DFT results

rVV10 run on ordered Zr1.5Ti1.5Te2 in Amm2, -1% uniaxial strain along [100] (remark: doubtful) finished: density of states within about 0.2 eV of the Fermi level = 0.663 states/eV per atom
r²SCAN+rVV10 run on NbS4Te2W2 in Cm, at 3 GPa finished: density of states within about 0.2 eV of the Fermi level = 0.375 states/eV per atom